DFT-PBEsol run on rhombohedral RbAlC2O6 (R-3) finished: elastic stiffness c33 = 63.93 GPa, elastic stiffness c44 = 18.88 GPa, ν_H = 0.270, longitudinal acoustic velocity (polycrystalline average) = 5.897 km s⁻¹, transverse sound velocity v_t of the polycrystalline aggregate = 3.313 km s⁻¹, θ_D^el = 477.4 K
DFT-PBEsol run on Y3SbTe2 (P-3m1) finished: elastic stiffness c33 = 87.63 GPa, elastic stiffness c44 = 56.46 GPa, directionally averaged bare plasma frequency = 4.899 eV, intraband plasma frequency ω_p (E ∥ ab) = 4.959 eV, c-axis Drude plasma frequency = 4.776 eV, bulk resistivity × MFP, directional mean = 15.31 10⁻¹⁶ Ω m²